First-principles data

According to r²SCAN+D3(BJ), In3GaSe4 (R3m) (+0.8% uniaxial strain along [11-20]) has a strain averaged over the two transverse directions of -0.228 %.
At the r²SCAN+D3(BJ) level, SnMo3S7Te (No. 156) (uniaxial strain ε = -0.5% along [1-100]) shows a strain averaged over the two transverse directions of 0.110 %.
According to HSE06, BaAl2O4 (barium aluminum oxide) (No. 182) (uniaxial strain ε = -1.5% along [0001]) has a strain averaged over the two transverse directions of 0.340 %.
According to r²SCAN, PdNiGe (P4/nmm) (+0.5% uniaxial strain along [110]) has a strain averaged over the two transverse directions of -0.138 %.